DFT results

| formula | symmetry | case | functional | remark | result |
|---|---|---|---|---|---|
| Pt4Te7S | No. 143 | Se_Te (site 2 of 3), site fraction 1/21 | rVV10 | - | density of states within about 0.4 eV of the Fermi level 0.407 states/eV per atom |
| NbWS2Se2 | No. 156 | Se_W^0, supercell size: 24 atoms | PW91 | - | density of states within about 0.4 eV of the Fermi level 0.510 states/eV per atom |
| Fe3Ag | Pm-3m | neutral Fe-on-Ag antisite, 32-atom cell | DFT (PBEsol) | - | density of states within about 0.4 eV of the Fermi level 1.021 states/eV per atom; spin polarisation near the Fermi level -51.82 %; net spin moment of the cell 64.09 μB; largest spin moment on one atom 2.589 μB |
| CaF2-type NiSi2 | - | v_Si^0, supercell size: 24 atoms | SCAN | - | density of states within about 0.4 eV of the Fermi level 0.243 states/eV per atom |
| Ni3InBi | No. 187 | Cd_In, site fraction 1/6 | DFT (PBE) | - | density of states within about 0.4 eV of the Fermi level 0.715 states/eV per atom |
| MoTe2 | - | v_Mo^0 in a sheet, supercell size: 36 atoms | DFT (PBE) | - | density of states within about 0.4 eV of the Fermi level 0.377 states/eV per atom |
| AlB2-type HfB2 | P6/mmm | - | DFT-LDA | - | density of states within about 0.4 eV of the Fermi level 0.089 states/eV per atom |
| GaSb | I-4m2 | Sn substituting for Ga, 6.25% Sn | PBE+D3 | - | density of states within about 0.4 eV of the Fermi level 0.407 states/eV per atom |
| γ-Ir2Zn11 | - | Fe_Ir, site fraction 1/4 | DFT (PBEsol) | - | density of states within about 0.4 eV of the Fermi level 0.340 states/eV per atom; spin polarisation near the Fermi level -23.49 %; net spin moment of the cell 2.123 μB; largest spin moment on one atom 1.882 μB |
| TaNbB2 | Amm2 | - | DFT (PBEsol) | - | density of states within about 0.4 eV of the Fermi level 0.217 states/eV per atom |
| Hf3CN2 | No. 10 | O_N (site 1 of 3), 12.5% O substitution | optB88-vdW | - | density of states within about 0.4 eV of the Fermi level 0.268 states/eV per atom |
| Mg4In8SbAs3 | No. 8 | - | WC | doubtful | density of states within about 0.4 eV of the Fermi level 0.289 states/eV per atom |
| CuNi3I8 | No. 12 | - | DFT-LDA | - | density of states within about 0.4 eV of the Fermi level 0.835 states/eV per atom; spin polarisation near the Fermi level 3.49 %; largest spin moment on one atom 1.010 μB |
| Co3S4 | No. 141 | v_Co^0 (4-fold site), supercell size: 28 atoms | r2SCAN meta-GGA | - | density of states within about 0.4 eV of the Fermi level 0.568 states/eV per atom |
| HfTa2C3 | No. 12 | - | DFT (PBEsol) | - | density of states within about 0.4 eV of the Fermi level 0.274 states/eV per atom |
| Hf3Zr2TiC3N3 | P31m | - | DFT (PBEsol) | - | density of states within about 0.4 eV of the Fermi level 0.334 states/eV per atom; energy of mixing from HfZrCN and HfTiCN in the P3m1 structure 13.56 meV/atom |